Calculations on intact adsorbed trisilylamine on fluorinated monoclinic HfO2(-111), with 18.3 F per nm² (coverage 0.76 per nm²) with r²SCAN on r²SCAN+rVV10 geometries (remark: the surface is metastable, as it has a lower form; a bond of the surface opens) yield a change in vacuum level on adsorption (after minus before) of -0.38 eV.